Computed values

Q: What does DFT-r2SCAN give for a near-interface F-decorated C_Si defect in the polar-face SiO2/4H-SiC stack (0.8 Å from the SiO2/4H-SiC(0001) Si-face interface (interface 1), on the 4H-SiC side) (remark: one site in one model; the same calculation in HSE06 missed its lab check)?
A: The defect level (+1/0) above E_V of 4H-SiC is 0.92 eV.